r²SCAN predicts that a dilute substitutional B impurity at the Si site (BSi) in AlCo2Si2 (P-3m1, #164) (remark: with a chemical potential of -0.2 eV for the replaced atom) has a heat of solution from its element of 1.98 eV.

r²SCAN predicts that an isolated Sb impurity in AsSiTa (P4/nmm, #129) (remark: it replaces As; with a chemical potential of -0.48 eV for the replaced atom) has a heat of solution from its element of 0.51 eV.

r²SCAN gives an isolated Nb impurity in LiSbYb (Pnma, #62) (remark: it replaces Yb; with a chemical potential of -1.77 eV for the replaced atom) a heat of solution from its element of 1.41 eV.

r²SCAN predicts that an isolated Sn impurity in AgCu3 (P4/mmm, #123) (remark: it replaces Ag; with a chemical potential of 0.0 eV for the replaced atom) has a heat of solution from its element of 0.01 eV.

r²SCAN gives an isolated Cr impurity in Ni3PtSi4 (P2_1/m, #11) (remark: it replaces Ni; with a chemical potential of -0.85 eV for the replaced atom) a heat of solution from its element of 0.03 eV.

r²SCAN predicts that a dilute substitutional Y impurity at the Ni site (YNi) in Ni3N (nickel nitride) (P6_322, #182) (remark: with a chemical potential of 0.0 eV for the replaced atom) has a heat of solution from its element of -0.61 eV.

r²SCAN gives a dilute S solute in CsCl-type RuSi (Pm-3m) (remark: it replaces Si; with a chemical potential of -1.3 eV for the replaced atom) a heat of solution from its element of 1.33 eV.

r²SCAN predicts that a dilute As solute in WGe2 (Pnma) (remark: it replaces Ge; with a chemical potential of 0.0 eV for the replaced atom) has a heat of solution from its element of 0.12 eV.

r²SCAN predicts that an isolated Ga impurity in AgMgY (P-62m, #189) (remark: it replaces Ag; with a chemical potential of -0.63 eV for the replaced atom) has a heat of solution from its element of -1.55 eV.

r²SCAN gives a dilute Cu solute in L10 MnIr (P4/mmm) (remark: it replaces Ir; with a chemical potential of -0.66 eV for the replaced atom) a heat of solution from its element of 0.02 eV.

r²SCAN predicts that an isolated P impurity in GePdSc (P-62m, #189) (remark: it replaces Ge; with a chemical potential of -1.11 eV for the replaced atom) has a heat of solution from its element of -2.18 eV.

r²SCAN gives an isolated Cu impurity in CPV3 (Cmcm, #63) (remark: it replaces P; with a chemical potential of -1.99 eV for the replaced atom) a heat of solution from its element of 0.04 eV.

r²SCAN predicts that a dilute P solute in MoGe2 (Pnma) (remark: it replaces Ge; with a chemical potential of -0.14 eV for the replaced atom) has a heat of solution from its element of -0.66 eV.

r²SCAN gives a dilute Ir solute in L12 MnNi3 (Pm-3m) (remark: it replaces Mn; with a chemical potential of -0.81 eV for the replaced atom) a heat of solution from its element of -0.32 eV.

r²SCAN predicts that a dilute Si solute in TiFeP (Pnma) (remark: it replaces P; with a chemical potential of -2.33 eV for the replaced atom) has a heat of solution from its element of -1.40 eV.

r²SCAN predicts that an isolated Zn impurity in alpha-tantalum hemicarbide (P-3m1, #164) (remark: it replaces Ta; with a chemical potential of -0.64 eV for the replaced atom) has a heat of solution from its element of 2.39 eV.

r²SCAN gives an isolated Sn impurity in NiPt3 (P4/mmm, #123) (remark: it replaces Pt; with a chemical potential of -0.03 eV for the replaced atom) a heat of solution from its element of -1.00 eV.

r²SCAN predicts that a dilute Hf solute in MgAg2In (Fm-3m) (remark: it replaces Mg; with a chemical potential of -0.46 eV for the replaced atom) has a heat of solution from its element of 0.19 eV.

r²SCAN predicts that a dilute S solute in ZrNi2Zn20 (Fd-3m) (remark: it replaces Zn; with a chemical potential of -0.14 eV for the replaced atom) has a heat of solution from its element of 0.21 eV.

r²SCAN gives an isolated Sr impurity in Al8HoMn4 (I4/mmm, #139) (remark: it replaces Ho; with a chemical potential of -1.66 eV for the replaced atom) a heat of solution from its element of 0.00 eV.

r²SCAN gives an isolated Cr impurity in hcp hafnium (remark: it replaces Hf) a heat of solution from its element of 0.85 eV, a heat of solution at saturation of 0.85 eV, a change of volume of -6.1 Å³ per solute atom and a solute moment of 3.7 μB.

r²SCAN gives an isolated Al impurity in Mn3Sn2 (Pnma, #62) (remark: it replaces Sn; with a chemical potential of -0.08 eV for the replaced atom) a heat of solution from its element of -0.05 eV.

r²SCAN gives an isolated Cu impurity in NNb4Ni2 (Fd-3m, #227) (remark: it replaces Ni; with a chemical potential of -0.68 eV for the replaced atom) a heat of solution from its element of -0.32 eV.

r²SCAN predicts that an isolated Al impurity in SbTi3 (Pm-3n, #223) (remark: it replaces Sb; with a chemical potential of -1.78 eV for the replaced atom) has a heat of solution from its element of -0.88 eV.

r²SCAN predicts that a dilute Si solute in HfTiN2 (P4/mmm) (remark: it replaces Ti; with a chemical potential of -2.13 eV for the replaced atom) has a heat of solution from its element of 2.17 eV.

r²SCAN predicts that a dilute Al solute in CaLaCo4B4 (P4/mmm) (remark: it replaces B; with a chemical potential of -0.79 eV for the replaced atom) has a heat of solution from its element of 0.19 eV.

r²SCAN gives an isolated Ba impurity in TaW7 (P4/mmm, #123) (remark: it replaces Ta; with a chemical potential of -0.45 eV for the replaced atom) a heat of solution from its element of 7.23 eV.

r²SCAN gives a dilute B solute on Si's site in Y3Pd2Si3 (Cmcm) (remark: with a chemical potential of -1.31 eV for the replaced atom) a heat of solution from its element of 0.45 eV.

r²SCAN predicts that a dilute substitutional B impurity at the Ge site (BGe) in B20 iron germanide (P2_13, #198) (remark: with a chemical potential of 0.0 eV for the replaced atom) has a heat of solution from its element of 1.05 eV.

r²SCAN predicts that a dilute Mn solute in La2Rh3Au4 (Fmmm) (remark: it replaces Rh; with a chemical potential of -0.08 eV for the replaced atom) has a heat of solution from its element of -0.46 eV.

r²SCAN predicts that a dilute Cu solute in Nb4N5 (I4/m) (remark: it replaces Nb; with a chemical potential of -2.73 eV for the replaced atom) has a heat of solution from its element of 1.28 eV.

r²SCAN gives an isolated Al impurity in Co2N (dicobalt nitride) (Pnnm, #58) (remark: it replaces Co; with a chemical potential of 0.0 eV for the replaced atom) a heat of solution from its element of -0.83 eV.